| compound | space group | case | method | average nearest-neighbor outward relaxation at the defect site [Å] | largest displacement magnitude among host-lattice atoms [Å] |
|---|---|---|---|---|---|
| monoclinic KInP | C2/m | point defect $\mathrm{V_{In}}^{0}$, 36-atom cell | DFT (r2SCAN) | 0.189 | 0.355 |
| cubic CrCu$_{7}$ | Fm$\bar{3}$m | point defect $\mathrm{Cr_{Cu}}^{0}$ (next to 12 Cu), 32-atom cell | DFT (r2SCAN) | 0.036 | 0.036 |
| rhombohedral BaSrTl$_{2}$I$_{6}$ | R3 | point defect $\mathrm{Sr_{Tl}}^{0}$ (site 2 of 2), 30-atom cell | hybrid DFT (HSE06) | -0.258 | 0.631 |
| monoclinic In$_{2}$NP | Cm | point defect $\mathrm{V_{In}}^{0}$ (site 1 of 6), 36-atom cell | DFT (r2SCAN) | -0.314 | 0.733 |
| tetragonal Zr$_{2}$TiC$_{3}$ | I4/mmm | point defect $\mathrm{V_{Zr}}^{0}$, 30-atom cell | DFT (r2SCAN) | 0.098 | 0.181 |
| orthorhombic ordered Mg$_{0.5}$Zn$_{0.5}$Te | Pnma | point defect $\mathrm{V_{Te}}^{0}$ (next to 1 Mg and 3 Zn), 32-atom cell | DFT (r2SCAN) | -0.172 | 1.411 |
| cubic Ba$_{2}$ZrGeO$_{6}$ | Fm$\bar{3}$m | point defect $\mathrm{V_{Ge}}^{0}$, 40-atom cell | DFT (r2SCAN) | 0.140 | 0.140 |
| triclinic BaRh$_{2}$Si$_{9}$ | P$\bar{1}$ | point defect $\mathrm{V_{Rh}}^{0}$ (site 2 of 2), 48-atom cell | DFT (r2SCAN) | -0.068 | 0.186 |
| monoclinic BaCoTaO$_{5}$ | C2/c | point defect $\mathrm{V_{Co}}^{0}$, 32-atom cell | hybrid DFT (HSE06) | 0.222 | 0.376 |
| orthorhombic Ba$_{3}$Sr$_{2}$Ca | Cmmm | point defect $\mathrm{Ba_{Sr}}^{0}$, 24-atom cell | DFT (r2SCAN) | 0.010 | 0.022 |
| tetragonal YCuMnGe$_{2}$ | I$\bar{4}$m2 | point defect $\mathrm{V_{Cu}}^{0}$, 25-atom cell | DFT (r2SCAN) | -0.100 | 0.107 |
| trigonal Sr$_{2}$Ni$_{4}$GeSi | P$\bar{3}$m1 | point defect $\mathrm{V_{Ni}}^{0}$ (next to 3 Ge and 3 Ni), 32-atom cell | DFT (r2SCAN) | -0.005 | 0.136 |
| orthorhombic Sr$_{5}$Cu$_{3}$ | Fmmm | point defect $\mathrm{V_{Sr}}^{0}$ (4-fold site), 32-atom cell | DFT (r2SCAN) | 0.185 | 0.253 |
| hexagonal CoPtNi$_{6}$ | P$\bar{6}$m2 | point defect $\mathrm{V_{Ni}}^{0}$ (site 1 of 2), 24-atom cell | DFT (PBEsol) | -0.023 | 0.075 |
| CaPt3B | P-31m | neutral Pt vacancy, 30-atom cell | DFT (r2SCAN) | -0.006 | 0.080 |
| rhombohedral ordered Ga$_{0.25}$Al$_{0.75}$As | R3m | point defect $\mathrm{V_{Al}}^{0}$ (site 3 of 3), under -2% of biaxial strain in the (0001) plane ({111} on the underlying cubic axes), 32-atom cell | DFT (PBEsol) | -0.199 | 0.279 |